- ZnAl3(110) surface (P4/mmm), 4.0 Å film: DFT-PBEsol (remark: doubtful) density of states within about 0.2 eV of the Fermi energy 0.438 states/eV per atom
- BaIrPdIn2(100) surface (P4/nmm), 4.7 Å film: DFT-r2SCAN surface energy γ 0.7 J/m^2
- Mn5Ni(10-10) surface (P-62m), 11.1 Å film: DFT-PBEsol (remark: doubtful) total magnetic moment per atom 0.7 Bohr magnetons per atom
- RhSi2 (C2/m), nickel at the rhodium position, 1 in 12: DFT-PBEsol lattice constant a 5.565 Å, b 10.99 Å, c-axis lattice parameter 5.566 Å, mean distance between the dopant and its 9 nearest neighbours 2.427 Å, ΔV_atom/V_atom -0.941 %
- MgScAu2 (P63/mmc), neutral Mg-on-Sc antisite, 32-atom cell, from the pure elements: r2SCAN+SOC (remark: doubtful: it includes the strain energy of another functional's geometry) E_form 1.0 eV
- Sr2Pd3ZnAlGa3 (Cm): PET-OMat-S (machine-learned potential) V/N 21 Å3/atom
- rock-salt ZrN (Fm-3m), Fe substituting for Zr, 1 in 16: DFT-PBEsol substitution energy 4.2 eV
- AuAgIn, (001) film, about 9 Å thick, with Sn for the outermost Au: DFT-PBEsol ⟨dNN⟩ 2.947 Å, geometric thickness (center to center of the outermost atoms) 7.921 Å, separation between a replacement atom and the closest atom in the rest of the thin film 3.106 Å
- SrPdP(11-20) surface (P6_3/mmc), 8.2 Å film: BLYP (remark: doubtful: it includes the strain energy of another functional's geometry) surface energy γ 0.7 J/m^2
- Ge2TeS2 (Cc), neutral antisite sulfur on the tellurium sublattice, 30-atom cell, from the pure elements: AM05 (remark: doubtful: it includes the strain energy of another functional's geometry) E_form -0.4 eV
- Ta4Pt4SiGe3 (Cm): DFT-r2SCAN V/N 16 Å3/atom
- SrRuNiSi2 (I-4m2): AM05 density of states within about 0.4 eV of the Fermi energy 0.458 states/eV per atom